Crystal  Case  Method  Remark  out-of-plane polarization Pz of the film's central structure, evaluated at zero field with the nonpolar layered hexagonal phase as the reference [μC/cm2]  Electric displacement D at the film center [μC/cm2]  out-of-plane strain εzz in the middle of the film (vs. bulk at the same in-plane lattice constants) [%]
a shorted capacitor of wurtzite Al0.86B0.14N (0001) between Si-ended NiSi2(111) electrodes  8 cation planes thick, ordered alloy with zigzag chains of the rarer cation, fluorite-type NiSi2 strained to fit the film, abrupt single-domain model  r2SCAN+rVV10  not checked against measurements; the electrode is strained by up to 5.8%; an electrode reconstructed  140.7  142.5  0.2